1. Ta4FeZn (space group P4/mcc, #124), (101) facet, 5.8 Å film: PBEsol density of states N(E) averaged over approximately EF ± 0.2 eV 1.106 states/eV per atom
2. MgCd2Se3 (space group Imm2, #44), (010) facet, 6.4 Å film: HSE06 average nearest-neighbour interatomic distance 2.582 Å, slab thickness d between the centres of the outermost atoms 4.475 Å, shortest nearest-neighbor distance 2.576 Å
3. MgIn2SnAs4 (space group I-42m, #121), Ga substituting for Mg, 1 in 4: PBEsol substitution energy 0.9 eV
4. BaVS3 (space group Cmc21), (010) surface, 5.7 Å film: PBEsol magnetic moment per atom 0.1 μB/atom
5. RbCdZrF7 (space group Cmcm, #63), Bi substituting for Cd, 1 in 4: r2SCAN+D3(BJ)-ATM net magnetic moment of the simulation cell (spin only) 1 μ_B, largest local magnetic moment (spin contribution) 0.233 μ_B
6. Y2MnS4 (space group I4_1/amd, #141), La substituting for Y, 1 in 8: PBEsol net magnetic moment of the simulation cell (spin only) 20 μ_B, largest local magnetic moment (spin contribution) 4.199 μ_B
7. CdSnO3 (space group R32), Ga substituting for Cd, 1 in 6: r2SCAN lattice parameter a 5.530 Å, unit cell dimension c 14.48 Å, mean distance between the dopant and its 6 nearest neighbours 2.097 Å, ΔV/V (per-atom volumes) -1.651 %
8. YPt6Ga (space group P4/mmm, #123), neutral vacancy on the Pt sublattice (next to 2 Ga, 8 Pt and 2 Y), 32-atom cell: PBEsol density of states N(E) averaged over approximately EF ± 0.4 eV 0.568 states/eV per atom